Simulation summary

Within WC, CaHfO2Se (Amm2) (at 10 GPa) is found to have a computed lowest direct band-gap energy E_dir of 2.385 eV.

AlBN2 (P3m1) was studied in GW (G0W0@PBE), where its computed lowest direct band-gap energy E_dir equals 6.651 eV.

lead zirconium oxide (Amm2) was studied in DFT (PBE), where its computed lowest direct band-gap energy E_dir equals 2.912 eV.

Within PBE0, Ag2HfMoF12 (Cmmm) (-1% uniaxial strain along [010]) (remark: doubtful: the step to a band edge, which was taken from another method's bands, may not hold here) is found to have a computed lowest direct band-gap energy E_dir of 1.425 eV.